Crystal & System & Method & Interlayer binding energy of the bilayer [J/m²] \\
\hline
MoTe2 & sheet, two layers, turned 180°, Te over Mo & LDA & 0.249 \\
BiSbSeTe2 & free-standing 2D crystal, parallel-stacked bilayer, Te on top of Te & PBE+D3(BJ) & 0.242 \\
ScBiSe2Te & free-standing 2D crystal, parallel bilayer, Te over a deeper Se site of the adjacent layer & PET-OMAD-S+D3(BJ) (machine-learned potential) & 0.731 \\
SnSiCS & free-standing 2D crystal, bilayer, 180° twist, Sn on top of Sn & PBE+D3(BJ) & 0.360 \\